Q: What does HSE06 give for substitutional Mo on the W site in freestanding 2H-WSe$_2$ monolayer (remark: such values missed their lab check)?
A: The (0/-) charge transition level above the VBM is 2.30 eV, the (0/-) charge transition level below the CBM is -0.23 eV and the vacuum-aligned ε(0/-1) is -3.17 eV.

Q: What does binary-encounter-Bethe (BEB) theory on Hartree-Fock orbitals with an ωB97M-V threshold give for gaseous NiCl2(py) (name: dichloro(pyridine)nickel) (remark: not checked against measurements; Hartree-Fock's electronic state may differ from DFT's)?
A: The Maxwellian EII rate coefficient at kT_e = 2 eV is 3.9e-16 m³/s, the Maxwellian EII rate coefficient at kT_e = 3 eV is 3.5e-15 m³/s, the Maxwellian EII rate coefficient at kT_e = 5 eV is 2.4e-14 m³/s and the Maxwellian EII rate coefficient at kT_e = 10 eV is 1.3e-13 m³/s.

Q: What does harmonic transition-state theory on rev-vdW-DF2 give for CCHCHCHCO* → CCHCHCHC* + O* on Rh(111) (remark: this method missed its lab check on barriers)?
A: The decadic logarithm of the forward rate coefficient in s⁻¹ at 200 °C is -1.0, the decadic logarithm of the forward rate coefficient in s⁻¹ at 300 °C is 1.5, the decadic logarithm of the forward rate coefficient in s⁻¹ at 400 °C is 3.3 and the 300 °C reverse rate constant per site at unit coverages, log10(k/s⁻¹) is -1.5.

Task: estimate the rev-vdW-DF2 result for an ordered monolayer of the thiol C6H6S (R-SH → RS* + ½ H2, R = phenyl) on clean Cu(100) single-crystal surface (packing density 4.51 molecules/nm², 2 per supercell) (remark: not checked against measurements).
Answer: work function of the bare surface 4.81 eV

Q: What does r2SCAN give for S on N's site in wurtzite AlN in P63mc (charge +1, atom: Al with 3 N at 1.85 Å and 1 S at 2.26 Å, 2.3 Å from the defect)?
A: The ground-state Bader charge of Al is 2.39 e and the Bader charge difference Δq of Al (defective minus pristine crystal) is -0.01 e.

Task: estimate the r2SCAN+rVV10 result for P21/c HfO$_2$ with 6.25% of the cations replaced by Gd, charge-balanced by O vacancies at 1.56% site concentration (epitaxially strained to the (001) plane of the polar phase at +2% biaxial strain, in its own lowest-energy orientation, single Hf$_{30}$Gd$_2$O$_{63}$ SQS).
Answer: average Bader charge of Gd 2.20 e, average Bader charge of Hf 2.72 e and average Bader charge of O -1.36 e

Task: estimate the RPBE//r2SCAN+rVV10 result for the etch step (*Si)2(*SiI)SiI + I(g) → (*Si)2SiI2 + *SiI• (I• breaking the Si-Si dimer bond) on Si(100)(2×1)-I, one I atop each dimer atom (surface unit cell of 1.18 nm²) (remark: r2SCAN+rVV10 missed its lab check on barriers; a higher saddle may lie on the way; includes the strain of a crowded layer; semilocal DFT tends to lower or remove radicals' barriers; the saddle may be that of another motion).
Answer: activation energy E$_a$, referenced to the adsorbed state 2.21 eV

Q: What does DD-PBE0 on HSE06 geometries give for a F$_\text{i}$-F$_\text{O}$ pair in monoclinic HfO$_2$ (charge -1, spin 1/2, on the O site with 3 Hf at a mean 2.08 Å, about C1 symmetry, nucleus: Hf with 6 O at 2.12 to 2.23 Å and 2 F at 2.30 to 2.65 Å, with the most spin) (remark: hardly checked against measurements for such a metal; the orbital term is left out, and may be large; the isotropic part lacks core polarization)?
A: The ¹⁷⁷Hf Fermi contact hyperfine interaction is -11.9 MHz and the axial hyperfine constant b of hafnium-177 with A∥ = a + 2b is 7.04 MHz.

Task: estimate the r2SCAN + T-matrix and Boltzmann transport result for Zr$_\text{C}$ in 4H-SiC (4H polytype, C k site, charge state +1, 1 unpaired electron, Zr relaxed off-site, free-carrier scattering neglected, defect concentration 1×10²⁰ cm⁻³) (remark: this method missed its lab check on dopants that give free carriers; leaves out scattering by the defect's spin or reorientation).
Answer: mean phonon-defect scattering rate at 2 THz (mass perturbation only) 0.69 ns⁻¹, mean phonon-defect scattering rate at 3 THz (mass perturbation only) 4.8 ns⁻¹, mean phonon-defect scattering rate at 4 THz (mass perturbation only) 26 ns⁻¹, mean phonon-defect scattering rate at 6 THz (mass perturbation only) 350 ns⁻¹, mean phonon-defect scattering rate at 8 THz (mass perturbation only) 98 ns⁻¹ and mean phonon-defect scattering rate at 12 THz (mass perturbation only) 71 ns⁻¹

Q: What does DD-RSH-CAM give for Cr$_\text{i}$ in alpha-quartz SiO$_2$ in P3$_2$21 (remark: a lower state may be missing; the carriers may be the host's own; a charge may not be stable; this method missed its lab check)?
A: The q$_{max}$ (stable charge states) is 4 e.

Q: What does r2SCAN give for a freestanding (11-20) thin film (t = 1.35 nm) of hexagonal Ru in P6$_3$/mmc (at 300 K, for charge transport in the [0001] direction in a slab of 10 atomic planes) (remark: not checked against measurements; magnetic here, unlike the bulk, perhaps spuriously; functionals differ widely on its moments)?
A: The ballistic electrical conductance per unit transverse length is 17.7 G₀/nm, the specific ballistic conductance G$_b$/A is 1.01 ×10¹⁵ S/m², the specific ballistic conductance (G/A) divided by its bulk value is 0.604, the electrical conductivity normalized to the bulk value for the same constant relaxation time is 0.346 and the ratio of majority-spin to total ballistic conductance is 49 %.

Task: estimate the scalar-relativistic r2SCAN result for an isolated pair of neutral F and Pb atoms (lowest electronic state found).
Answer: highest occupied orbital eigenvalue ε$_H$ at 1.2 Å -3.37 eV, highest occupied orbital eigenvalue ε$_H$ at 1.3 Å -3.26 eV, highest occupied orbital eigenvalue ε$_H$ at 1.4 Å -3.26 eV, highest occupied orbital eigenvalue ε$_H$ at 1.5 Å -3.34 eV, highest occupied orbital eigenvalue ε$_H$ at 1.6 Å -3.45 eV and highest occupied orbital eigenvalue ε$_H$ at 1.8 Å -3.73 eV

Q: What does r2SCAN give for heavily doped SiGe (F-43m) with 1.56% substitution of Ge by Al ([Al] = 3.7×10²⁰ cm⁻³) (ordered alloy, periodic dopants in charge state q = 0, undoped lattice parameters from r2SCAN, w/o SOC) (remark: not checked against measurements)?
A: The energy of the L-point electron valley measured from the conduction-band edge, without doping is 0.421 eV and the doping-induced shift of the L valley relative to the conduction band edge is 0.002 eV.

Q: What does HSE06 give for a Vac$_\text{In}$-W$_\text{In}$ pair in monoclinic InGaZnO$_4$ in P2/m (no cation disorder, lowest-energy defect geometry at each charge) (remark: the supercell may bias an open shell's anisotropy; a charge isn't stable at this strain; not checked against measurements)?
A: The ΔE$_{form}$ at ε$_{vol}$ = +1.5% (hydrostatic), q = -1, E$_F$ at VBM is 30 meV and the change in defect formation energy at +2% biaxial strain in the (001) plane for charge state -1, with the Fermi level at the VBM is 126 meV.

Q: What does r2SCAN+rVV10 give for polar o-HfO$_2$ with 12.5% of the cations replaced by Fe and 3.12% of the O sites left vacant as compensation (σ = 0, Hf$_{28}$Fe$_4$O$_{62}$ SQS (one configuration), homogeneous P reversal through P4_2/nmc) (remark: not checked against measurements)?
A: The switching barrier E$_b$ is 88.0 meV per formula unit, the energy of the switched state referenced to the as-built state, dopants staying on the same sites is 65.8 meV per formula unit and the ½ΔP on switching, c-axis component is 43.8 μC/cm2.

Task: estimate the r2SCAN+rVV10 result for single Li atom on freestanding 1H-WS$_2$ monolayer with one S vacancy in the top S layer (remark: this method missed its lab check).
Answer: E$_b$ at the lowest-energy site, relative to the free atom (positive = bound) 2.44 eV, lowest-energy-site energy with respect to bulk lithium -0.82 eV and energy relative to an adatom on the pristine sheet at its deepest site -0.99 eV

Q: What does RPBE//rev-vdW-DF2 give for [AlF(N(CH$_3$)$_2$)2] adsorbed on RuAl(100) terminated by a layer of Al atoms (remark: the same calculation in rev-vdW-DF2 missed its lab check on binding energies)?
A: The Gibbs free energy change on adsorption (harmonic) at 200 °C and 10 Pa is -0.32 eV, the Gibbs free energy change on adsorption (harmonic) at 300 °C and 10 Pa is 0.01 eV and the Gibbs free energy change on adsorption (harmonic) at 400 °C and 10 Pa is 0.34 eV.

Q: What does r2SCAN give for wurtzite GaN with Zn on 16.7% of the cation sites and Si on 16.7% of the cation sites (stress-free, one quasi-random Ga32Zn8Si8N48 cell) (remark: not checked against measurements)?
A: The open-circuit LA velocity along c, v$_L$^D is 8.31 km/s.

Task: estimate the r2SCAN+rVV10 result for a shorted capacitor of tetragonal (P4mm) BaTiO3 (001) between Ni-ended NiAl(001) electrodes (17 cation planes thick, ending in BaO, CsCl-type NiAl strained to fit the film, abrupt single-domain model, planes counted from the interface that the polarization points away from) (remark: not checked against measurements).
Answer: N(E$_F$) in cation plane 13 3.8e-06 per eV per cation, N(E$_F$) in cation plane 14 0.0011 per eV per cation, N(E$_F$) in cation plane 15 0.00030 per eV per cation, N(E$_F$) in cation plane 16 0.016 per eV per cation and N(E$_F$) in cation plane 17 0.036 per eV per cation

Q: What does HSE06 on r2SCAN geometries give for an extra Bi atom in amorphous SiO2 (charge +1, Fermi level at mid-gap, mean over cells' lowest sites) (remark: not checked against measurements; a learned potential made the glass)?
A: The E$_{sol}$ (ref. free Bi atom) is 0.24 eV.

Q: What does transition-state theory on rev-vdW-DF2//r2SCAN+rVV10 (no better than guessing on published processes) give for the initial uptake of isopropoxodimethylaluminium after the inhibitor acetylacetone (enol) (100 Pa; a full layer wherever it stays) on Cu(111) (clean) vs. a-SiO$_2$ (4.1 OH nm⁻²) (precursor pressure of 10 Pa) (remark: this method missed its lab check on sticking probabilities; first steps on ideal surfaces, not a film's selectivity; one patch of a glass that a learned potential made; the reference surface relaxed to a lower form; the slab has a lower form; this approach missed its lab check on selectivity; uptake on Cu(111) is rough; uptake on SiO2 may be too high)?
A: The orders of magnitude by which uptake on Cu(111) is faster than on SiO$_2$ at 150 °C is -0.4.

Task: estimate the r2SCAN+rVV10 result for the reaction Si2H6(g) → Si2H5* + H* (dissociative adsorption; Si2H5 goes to the Ge atom and H to the Si atom) at neighbouring atoms of two dimers in one row (bare Si and bare Ge) on 2×1-reconstructed clean Si(001) (surface cell area 2.36 nm²).
Answer: ΔZPE‡ (transition state minus adsorbed state) -0.06 eV, ZPE correction to the transition state energy, referenced to the separated reactants -0.04 eV and zero-point energy correction to the adsorption energy before reaction 0.02 eV

Task: estimate the ωB97M-V//ωB97X-D3(BJ) result for the ligand-exchange pathway from TiBr$_4$ + SiCl$_4$ to TiBr$_3$Cl + SiBrCl$_3$ in the gas phase (remark: not checked against measurements).
Answer: enthalpy of reaction at 298 K 6.5 kJ mol⁻¹, Gibbs free energy change for the reaction at 100 °C and 1 bar -3.5 kJ mol⁻¹, Gibbs free energy change for the reaction at 200 °C and 1 bar -6.3 kJ mol⁻¹, Gibbs free energy change for the reaction at 300 °C and 1 bar -9.2 kJ mol⁻¹ and Gibbs free energy change for the reaction at 400 °C and 1 bar -12.1 kJ mol⁻¹

Task: estimate the RPBE result for F$_\text{Zr}$ in orthorhombic ZrSi$_2$ in Cmcm (remark: not checked against measurements; a host atom left its site as it relaxed).
Answer: ΔE$_f$ relative to the most stable F site (Zr-rich limit set by E$_f$ = 0 for a native defect) 3.46 eV, ΔE$_f$ relative to the most stable F site (Si-rich limit set by E$_f$ = 0 for a native defect) 0.00 eV and ΔE$_f$ relative to the most stable F site (midpoint chemical potentials) 1.24 eV